amorphous Na2Si2O5, reaction Na-O + H2O → Na-OH + H-O of one molecule with one Na-O bond, at one 2.23 Å bond picked as typical, with the attacked Na bonded to 5 O, and the leaving O to 1 Si and 3 Na at angles of 97°, 97° and 134° to the bond, at the transition state by r2SCAN+rVV10 (remark: a learned potential made the glass; other bonds change too; the attacked bond doesn't fully break) -> imaginary wavenumber with the rest of the glass held still 99 cm-1, distance from the attacked Na to the leaving O 2.39 Å, distance from the attacked Na to the molecule's O 2.28 Å, distance from the molecule's O to the transferred H 2.57 Å, distance from the leaving O to the transferred H 0.97 Å
one H2 molecule on free-standing monolayer 1H-MoS2 with O in place of one S of the upper face by RPBE-D3(0) on r2SCAN+rVV10 geometries (remark: r2SCAN+rVV10 missed its lab check on the few such cases measured) -> adsorption energy (in its physisorption well on the upper side, negative if bound) -0.096 eV
the gas-phase dissociation CHFClBr⁻ (in loosely held pieces) → CHFBr⁻ + Cl by ωB97M-V//ωB97X-D3(BJ) (remark: not checked against measurements) -> dissociation energy at 0 K 3.11 eV
amorphous silicon nitride with 20 at.% incorporated H (SiN:H, simulated as Si₄₄N₆₂H₂₆), reaction Si-H + NH3 → Si-NH2 + H2 of one molecule with one Si-H bond, for a single 1.48 Å bond chosen for its low-energy transition state, bond lengths at the attacked atom Si–H 1.48 Å and Si–N 1.78, 1.81 and 1.82 Å, departing H bound to 1 Si by r2SCAN on r2SCAN+rVV10 geometries (remark: barely checked against measurements; the glass is a bond-switching model; probably about 0.2 eV too low, to judge by coupled cluster on molecules) -> transition-state energy (relative to the free gas and the empty glass) 1.07 eV, activation barrier (from the molecule's lowest state beside the bond) 1.48 eV
Si-Si oxidation step for Si in HCl/H₂O₂/H2O solution (cluster model: Si(SiH₃)F₂-SiH₃), nonconcerted oxidation, 3 additional explicit H₂O, 1 M preformed etchant complex by ωB97M-V/SMD//B3LYP-D4 (remark: this method missed its lab check) -> electronic energy of the reactant complex relative to the separated reactants -38.6 kJ/mol, electronic energy of the first transition state relative to the separated reactants (Si-O forms and H transfer) -3.2 kJ/mol, electronic energy of the intermediate relative to the separated reactants (adduct) -4.0 kJ/mol, electronic energy of the second transition state relative to the separated reactants (Si-O forms, Si-Si breaks, O-O breaks and H transfer) 26.5 kJ/mol, electronic energy of the product complex relative to the separated reactants -599.5 kJ/mol
monoclinic P21/c ZrO₂ with 6.25% cation-site Sm doping and 1.56% of O sites vacant for charge compensation, fully relaxed Zr₃₀Sm₂O₆₃ supercell, one special quasi-random structure by r2SCAN (remark: not checked against measurements) -> energy relative to the polar Pca21 phase -36.1 meV per formula unit
CH₃CC(ads) → CH₃(ads) + C2(ads) on RuAl(100) with Al termination by RPBE//rev-vdW-DF2 (remark: not checked against measurements) -> reaction energy (each species adsorbed separately) 0.27 eV
interstitially incorporated Cu in amorphous Si₂N₂O, defect charge +2, EF at mid-gap, mean over cells (lowest-energy site in each) by HSE06 on r2SCAN geometries (remark: not checked against measurements; a learned potential made the glass; the guest binds to a flaw of the glass in some cells; the glass settled further in some cells) -> solution energy (against a free Cu atom) 0.61 eV
the reaction AlH(CH3)2Cl* + TiCl3* → Al(CH3)2Cl* + TiHCl3* on Al-terminated Al3Ti(110) by r2SCAN+rVV10//rev-vdW-DF2 (remark: the same calculation in rev-vdW-DF2 missed its lab check; may include the slab's own magnetism; further bonds break past the saddle) -> activation barrier from the separately adsorbed reactants 0.74 eV
one Pb atom on free-standing monolayer 1H-MoS2 with two neighbouring S vacancies in the upper face by HSE06+rVV10 on r2SCAN+rVV10 geometries (remark: not checked against measurements; assumes that the spin changes freely) -> barrier to pass through the sheet from where it lands (from above) 6.31 eV, barrier to pass through the sheet from where it lands (from below) 4.72 eV
Pt (111), bare, reaction HfCl4 → HfCl3* + Cl* at a full inhibitor layer of bis(dimethylamino)dimethylsilane (bound by SiMe2(NMe2)2 → SiC6H17N2* + ½ H2; 1.2 per nm²), less one molecule per cell,, simulation cell cross-section 1.67 nm² by rev-vdW-DF2//r2SCAN+rVV10 (remark: not checked against measurements; an unconfirmed saddle) -> transition-state energy (relative to the separated reactants) -1.60 eV, activation barrier (from the adsorbed state) 0.38 eV, shift of the transition-state energy by the inhibitor (inhibited less uninhibited surface, each at its best site) -0.39 eV
p(2×2) asymmetric-dimer phase of bare Si(100), band of the rock of CH3 bonded to Si (mixed with the antisymmetric Si-C stretch of CH3 bonded to Si; the 2nd highest in wavenumber of 3 such; 2 modes per cell) at the reacting site after the step SiMe3Cl → SiMe3* + Cl*, supercell cross-section 1.2 nm² by r2SCAN+rVV10 (remark: the product may have lower forms) -> harmonic wavenumber of the band's lowest mode 738 cm-1, harmonic wavenumber of the band's highest mode 744 cm-1